Simulation summary

| compound | space group | case | theory | remark | result |
|---|---|---|---|---|---|
| cubic BAs | F-43m | - | GGA-PBE | - | εs 10.0 |
| hafnium tantalum oxide (HfTaO4) | #115 | - | revPBE | - | average volume per atom 11.2 Å^3/atom |
| CsPbCl2Br | #123 | -1.2% biaxial strain parallel to (100) | GGA-PBE | - | E_strain 1.944 meV atom⁻¹; avg. in-plane stress (+ = tension) -0.662 GPa |
| AlBNSb | P-6m2 | - | rVV10 | doubtful: the gap is so narrow that the bands may be crossed or inverted | calculated band gap Eg 0.05 eV |
| niobium manganese nitride (NbMnN) | #109 | - | GGA-PBEsol | - | average volume per atom 11.4 Å^3/atom |
| zirconium titanium oxide (ZrTi3O8) | #3 | under 10 GPa pressure | GFN1-xTB (tight binding) | doubtful: it relaxed to a cell whose proportions differ from the given one's by over 8% | minimum optical phonon frequency ω_min at the Γ point (imaginary modes negative) 136.7 cm⁻¹ |
| TiMo intermetallic | #65 | -1% biaxial strain parallel to (001) | GGA-PBEsol | - | near-Fermi-level density of states (DOS, window half-width ≈ 0.2 eV) 1.262 states/eV per atom; average electron speed at the Fermi level 4.292 10⁵ m/s |
| tantalum oxide (Ta2O5) | #59 | +0.75% biaxial strain parallel to (100) | GGA-PBE | - | electron band mass 0.49 m₀ |
| ruthenium cobalt phosphide (RuCoP3) | #116 | - | GGA-PBE | - | unit cell dimension a 5.150 angstrom; length of lattice vector c 10.26 angstrom |
| MgZnAl4O8 | F-43m | - | HSE06@PBE | - | calculated smallest valence-to-conduction band gap at the same k-point 6.382 eV |
| TaMoS3Se | #156 | uniaxial [1-100] strain of -2% | rev-vdW-DF2 | - | calculated band gap Eg 0.00 eV |
| FePt2Ni intermetallic | #156 | - | r²SCAN | - | average volume per atom 13.6 Å^3/atom |